DFT results

With HSE06@PBE, we obtain for Sn substituting for Bi in LuBiAl2O6 in R3 (1 in 4) a calculated E_LUMO − E_HOMO of 1.101 eV, a M_tot per cell of 1 μB and a largest atomic spin magnetic moment of 0.270 μB.

With PW91, we obtain for BeMg2B2O6 in #34 (remark: doubtful: it includes the strain energy of another functional's geometry) a heat of formation of -2.6 eV per atom.